[MACE-MPA-0 (machine-learned potential)] KRuF2Cl2 (P4/mmm) (remark: without LO-TO splitting): highest zone-center phonon = 465 cm⁻¹
[GGA-PBEsol] HfIrAg (Cmcm) (remark: without LO-TO splitting): highest zone-center phonon = 243 cm⁻¹
[PBEsol+D3] Ga2SiSe (I-42d) (remark: without LO-TO splitting): highest zone-center phonon = 416 cm⁻¹
[SevenNet-l3i5 (machine-learned potential)] Si4Ge3Sn (Pmm2) (remark: without LO-TO splitting): highest zone-center phonon = 343 cm⁻¹
[r2SCAN meta-GGA] CaSF (C2/m) (remark: without LO-TO splitting): highest zone-center phonon = 544 cm⁻¹
[SevenNet-l3i5 (machine-learned potential)] Co5Al3 (Cmmm) (remark: without LO-TO splitting): highest zone-center phonon = 361 cm⁻¹
[PET-OMat-S (machine-learned potential)] VIr2NbO8 (Cmm2) (remark: without LO-TO splitting): highest zone-center phonon = 771 cm⁻¹
[GGA-PBEsol] CrMnAs2 (Pmn2_1) (remark: without LO-TO splitting): highest zone-center phonon = 324 cm⁻¹